Simulation summary

Sr3Rh4Ga4 in I-43m / r²SCAN / bulk modulus K: 92 GPa
BaAg4Al in P-6m2 / r²SCAN / wavelength of the reflectance dip: 460 nm / minimum reflectance of the dip: 42 %
Li2TlVSe4 in I-42m / r²SCAN+rVV10 / conduction-band effective mass: 1.70 mₑ
Sc4AsS2 in Cmcm / r²SCAN / modulus of rigidity: 50.3 GPa / elastic modulus (E): 129 GPa / Poisson's ratio ν: 0.28 / density: 3.94 g/cm³ / bulk modulus of elasticity: 97.7 GPa / universal anisotropy: 0.40
Ca2NiN2 in C2/m / r²SCAN / N(E_F): 0.070 per eV per atom
Zn3Mn3O8 in C2/m / r²SCAN+U / T_C: 122 K / MFA critical temperature T_c: 211 K / Curie-Weiss temperature θ_CW: 210 K / bandwidth of spin-wave excitations: 45 meV / spin-wave stiffness coefficient: 40 meV Å² / exchange stiffness constant A_ex: 1.2 pJ/m
BiMg2VO6 in Pnma / r²SCAN shifted to the HSE06 gap with spin–orbit coupling / index of refraction for a-polarized light (589 nm): 2.03 / n (E ∥ b, λ = 589 nm): 2.12 / refractive index n_c at 589 nm: 2.10
Ho2PdGe6 in Amm2 / r²SCAN / average atomic basin volume of holmium from Bader analysis: 16.5 Å^3 / average atomic basin volume of palladium from Bader analysis: 19.6 Å^3 / average atomic basin volume of germanium from Bader analysis: 20.8 Å^3
LaPt in Cmcm / r²SCAN / plasma frequency: 5.25 eV / rms electron group velocity at E_F: 6.05 ×10⁵ m/s / ρ_0λ product: 11.3 ×10⁻¹⁶ Ω m² / lowest plasma frequency ω_p: 4.36 eV / maximum plasma energy ħω_p: 6.07 eV / product of bulk resistivity and mean free path (ρ_0λ) along the optimal axis: 8.53 ×10⁻¹⁶ Ω m²
Ni4GaP in Pmc21 / r²SCAN / plasma frequency: 3.18 eV / rms electron group velocity at E_F: 3.81 ×10⁵ m/s / ρ_0λ product: 20.0 ×10⁻¹⁶ Ω m² / lowest plasma frequency ω_p: 2.40 eV / maximum plasma energy ħω_p: 3.70 eV / product of bulk resistivity and mean free path (ρ_0λ) along the optimal axis: 14.7 ×10⁻¹⁶ Ω m²
RaPt2O6 in P-31m / r²SCAN / Pt 5d orbital occupancy per atom: 7.3 / platinum 5d band centre (filled states only, Fermi level at zero): -4.56 eV / O 2p orbital occupancy per atom: 4.9 / oxygen 2p band centre (filled states only, Fermi level at zero): -3.49 eV
La3Pd4Ga7 in C2/m / r²SCAN / hyperbolic spectral bandwidth Δ(ħω): 0.00 eV / absorptive part ε_2 of the interband dielectric function averaged from 800 to 2500 nm: 50
Zn2OSe in I-42d / r²SCAN / Pugh's ratio B/G: 2.77 / longitudinal wave velocity: 5.05 km s⁻¹ / sound velocity v_T (shear mode): 2.49 km s⁻¹ / average sound speed v_avg: 2.80 km s⁻¹ / Debye temperature (Θ_D): 328 K / amorphous limit of the lattice thermal conductivity: 0.86 W/(m K)
YbPtGe2 in Immm / r²SCAN / real part of the dielectric constant at a wavelength of 633 nm: 1.1 / ε″(633 nm): 17
Ba4In2O in P21/m / r²SCAN / O 2p orbital occupancy per atom: 5.2 / oxygen 2p band centre (filled states only, Fermi level at zero): -3.87 eV
Ca2ScPd9 in P4/mmm / r²SCAN / absorptive part ε_2 of the interband dielectric function averaged from 800 to 2500 nm: 18
Li2ZnCoF6 in R3 / r²SCAN+U / energy above the hull (EAH): 13 meV/atom / density: 4.08 g/cm³
AgZnGa in I4mm / r²SCAN / hyperbolic spectral bandwidth Δ(ħω): 0.00 eV / absorptive part ε_2 of the interband dielectric function averaged from 800 to 2500 nm: 44
CrSb(PO4)2 in P21/m / r²SCAN+U / formation enthalpy: -2.21 eV per atom
Y2Al3 in Immm / r²SCAN / imaginary part of the interband dielectric function at 3 eV: 14 / imaginary part of the interband dielectric function at 5 eV: 7.5
LiTlThSe3 in Cmcm / HSE06 / calculated band gap: 2.61 eV
Mg6ZrS8 in Fm-3m / r²SCAN / shortest Zr–S bond length: 2.57 angstrom / shortest Mg–S bond length: 2.61 angstrom
Mn2Pt8Zn in C2/m / r²SCAN / formation enthalpy: -0.43 eV per atom
Ca2Pd2GaAl in Ibam / r²SCAN / small-sphere absorption in water over the 400–700 nm range: 34 μm²/μm³ / small-sphere absorption in water over the 700–1350 nm range: 2.9 μm²/μm³